DFT results

Ba5Mg4Ga (P4/mmm), (101) surface, 8.1 Å film / LDA (remark: doubtful) / electronic DOS in a window of about ±0.2 eV centered on the Fermi energy: 1.127 states/eV per atom
SrMgAu2Ge2 (P-3m1) / r2SCAN / electronic DOS in a window of about ±0.2 eV centered on the Fermi energy: 0.347 states/eV per atom
Nb2CSb (R-3m) / LDA / electronic DOS in a window of about ±0.2 eV centered on the Fermi energy: 0.703 states/eV per atom / ⟨vF⟩: 4.084 10⁵ m/s
Zr2CoSi2 (C2/m), (0 1 0) face, 3.8-Å-thick slab / HSE06 / electronic DOS in a window of about ±0.2 eV centered on the Fermi energy: 0.601 states/eV per atom
Ta3Mo5 (I4mm) / LDA / electronic DOS in a window of about ±0.2 eV centered on the Fermi energy: 0.503 states/eV per atom
NbZnGa (P4/nmm) / v2-sregTM / electronic DOS in a window of about ±0.2 eV centered on the Fermi energy: 0.228 states/eV per atom
Sc2InN (P63/mmc), (10-10) face, 5.6-Å-thick slab / r2SCAN / electronic DOS in a window of about ±0.2 eV centered on the Fermi energy: 0.749 states/eV per atom
Y4ZnAl, thin film exposing the (101) face, thickness ≈ 10 Å, Sc substituted for the outermost Y / PBEsol / electronic DOS in a window of about ±0.2 eV centered on the Fermi energy: 1.302 states/eV per atom